Simulation summary

Crystal	Method	Remark	Bond dissociation energy D_0 [eV]
gas-phase dissociation IrMe(CO)3 → IrMe(CO)2 + CO	CCSD(T)//ωB97X-D3(BJ)	not checked against measurements	1.82
cleavage of the WCl4–F bond in gas-phase WFCl4	CCSD(T)//ωB97X-D3(BJ)	not checked against measurements	4.29
the gas-phase dissociation LaH(iPr)2 → LaH(iPr) + iPr	ωB97M-V//ωB97X-D3(BJ)	not checked against measurements	2.58
the gas-phase dissociation ZnMe2(SMe2) → ZnMe2 + Me2S	CCSD(T)//ωB97X-D3(BJ)	not checked against measurements	0.26
gas-phase dissociation SnMe3(NMe2) → SnMe2(NMe2) + CH3	CCSD(T)//ωB97X-D3(BJ)	not checked against measurements	2.84
the gas-phase dissociation Hf(GeH3)(NMe2)3 → Hf(GeH3)(NMe2)2 + NMe2	B2GP-PLYP-D3(BJ)//ωB97X-D3(BJ)	not checked against measurements	4.52
the gas-phase dissociation Hf(NMe2)3(O2CH) → Hf(NMe2)2(O2CH) + NMe2	r2SCAN-D4//ωB97X-D3(BJ)	not checked against measurements	3.97
gas-phase dissociation MgCp(NEt2) → MgCp + NEt2	ωB97M-V//ωB97X-D3(BJ)	not checked against measurements	3.10